Within HSE06, GeAsTe3 (space group R-3) is found to have a net moment of 0.0 μB per atom.